First-principles data

Calculations on silicon on the carbon site paired with a titanium dopant on a silicon site (Si_C–Ti_Si) in 4H-SiC (4H polytype, charge -1, spin 1/2, on the quasi-cubic site of C and the quasi-cubic site of Si, about Cs symmetry, nucleus: Si with 3 C at 1.88 to 1.89 Å and 1 Si at 2.17 Å, 3.82 Å from the atom with the most spin, mean of 2 alike) with DD-PBE0 on HSE06 geometries yield a spin-up minus spin-down electron count in the atom's Voronoi cell of 0.008 electrons.